Calculated properties

1. TiW [Cmmm], (100) surface, 7.8 Å film: PBEsol density of states within about 0.2 eV of the Fermi level 1.249 states/eV per atom